DFT results

With PET-OMat-S (machine-learned potential), we obtain for the (10-11) surface of Y4SeS2 in R-3m (13.3 Å film) a surface energy of 0.9 J m⁻².
Calculations on a Te-for-P substitution (4-fold site) in Cd₄CsP₃ in P4/mmm (1 in 12) with DFT-r2SCAN yield a cell parameter a of 4.519 Å, a length of lattice vector c of 10.60 Å, an average bond length at the dopant site (4 nearest neighbors) of 2.945 Å and a relative change in volume per atom of 2.575 %.
Calculations on a Cr-for-Mo substitution in MoNb₄Si₃ in C2/c (1 in 4) with DFT-r2SCAN yield an electronic DOS in a window of about ±0.4 eV centered on the Fermi energy of 0.569 states/eV per atom.
With DFT-PBEsol, we obtain for a Lu-for-La substitution (next to 3 As, 2 Bi and 1 Te) in BiLa₆As₃Te₂ in P1̄ (1 in 18) a substitution energy of 0.6 eV.
Calculations on a S-for-N substitution (site 1 of 4) in GeSiN₂O in Pc (1 in 16) with DFT-HSE06 yield a cell parameter a of 5.163 Å, a cell parameter along the b axis of 8.321 Å, a length of lattice vector c of 5.705 Å, an average bond length at the dopant site (3 nearest neighbors) of 2.315 Å and a relative change in volume per atom of 4.268 %.
With DFT-r2SCAN, we obtain for a neutral Sc vacancy in ScZn2 in P-62m (27-atom cell, Sc-rich) a formation energy E_f of 2.7 eV.
With SevenNet-l3i5 (machine-learned potential), we obtain for Al₃ScTe₆ in R3 a formation energy from the elements of -0.6 eV/atom.
Calculations on Co5Pd3 in Amm2 with SevenNet-0 (machine-learned potential) yield a Hill shear modulus of 43.16 GPa, a polycrystalline Young's modulus (Hill) of 118.9 GPa, a maximum phonon frequency at Γ (simulation cell) of 233.8 cm-1, a ΔH_mix from the P63/mmc end members Co and Pd of 74.15 meV per atom, a Voigt-Reuss-Hill Poisson ratio ν_VRH of 0.378 and a longitudinal sound velocity vl (polycrystalline) of 4.714 km/s.
With r2SCAN+rVV10, we obtain for a neutral Ni vacancy in NiAg2Zn5 in I4/mmm (32-atom cell, from the pure elements) a formation energy E_f of 0.9 eV.
With DFT-r2SCAN, we obtain for AlCo₂Ge₂(0001) surface in P3̄m1 (9.4 Å film) an average nearest-neighbor distance of 2.367 Å, a film thickness measured between the outermost atomic centers of 7.887 Å and a shortest interatomic distance of 2.349 Å.
With PBEsol+DMFT, we obtain for a (110)-oriented film of RuV (about 8 Å thick) a max. long-lived d moment (PM state) of 0.475 Bohr magnetons, a maximum short-time (τ = 0) d-shell moment of 1.997 Bohr magnetons and a quasiparticle mass enhancement factor m*/mb of 1.343.
With DFT-r2SCAN, we obtain for Hf3Ta3Ir10 in P2/m an electronic DOS in a window of about ±0.4 eV centered on the Fermi energy of 0.443 states/eV per atom and an enthalpy of mixing ΔH_mix from the Pbam end members Hf₃Ir₅ and Ta₃Ir₅ of 3.029 meV per atom.